Simulation summary

* SiO₂ (amorphous, low density), one N2 molecule: r2SCAN+rVV10 (remark: not checked against measurements; the glass is a bond-switching model) solution energy at the most stable site (relative to the free gas, negative if bound, median of 5 cells) -0.25 eV, dissolution energy at the most favorable site including zero-point energy (referenced to the free gas, negative for binding, median across 5 cells) -0.23 eV
* carbon-doped oxide (SiCOH) with two CH3 for every three Si (amorphous Si₂₇C₁₈O₄₅H₅₄ model), one CO molecule: r2SCAN+rVV10 (remark: not checked against measurements; the glass is a bond-switching model) solution energy at the most stable site (relative to the free gas, negative if bound, median of 5 cells) -0.27 eV, dissolution energy at the most favorable site including zero-point energy (referenced to the free gas, negative for binding, median across 5 cells) -0.24 eV